Computed values

When thermal ALD of Rh on Rh(111) from [RhCl(PF3)2]2, then HCHO (doses: 10 Pa for 2 s then 100 Pa for 10 s, with 5 s purges) is calculated with a mean-field microkinetic model on RPBE//rev-vdW-DF2 (worse than guessing on published processes) (remark: this model missed its lab check), the ALD window lower temperature limit, 50–400 °C scan is 125 °C and the maximum ALD window temperature in a 50–400 °C scan is 325 °C.
We ran a mean-field microkinetic model on optB88-vdW//rev-vdW-DF2 (worse than guessing on published processes) on thermal ALD of Ru on Ru(0001) from Ru(acac)3, then NH3, then H2 (doses: 10 Pa for 2 s then 100 Pa for 10 s then 100 Pa for 10 s, with 5 s purges, acac: acetylacetonate) (remark: this model missed its lab check; the model has no sink for the precursor's carbon, so any that stays limits growth) and found that its ALD window lower temperature limit, 50–400 °C scan is 400 °C.
We ran a mean-field microkinetic model on optB88-vdW//rev-vdW-DF2 (worse than guessing on published processes) on thermal ALD of Ir on Ir(111) using IrH(PF3)4 and N2H4 (doses: 10 Pa for 2 s then 100 Pa for 10 s, with 5 s purges) (remark: this model missed its lab check; near this end, growth that counts as self-limited may still rise with the dose) and found that its ALD window lower temperature limit, 50–400 °C scan is 250 °C and its maximum ALD window temperature in a 50–400 °C scan is 275 °C.
When AB-type thermal ALD of Mo on the Mo(110) surface with A = MoBr4 and B = AlH3(N(CH3)3) (doses: 10 Pa for 2 s then 100 Pa for 10 s, with 5 s purges) is calculated with a mean-field microkinetic model on RPBE//rev-vdW-DF2 (worse than guessing on published processes) (remark: this model missed its lab check; some by-products' volatility is assumed; saturation is unsure, as dense layers rebuild the surface), the ALD window lower temperature limit, 50–400 °C scan is 50 °C and the maximum ALD window temperature in a 50–400 °C scan is 50 °C.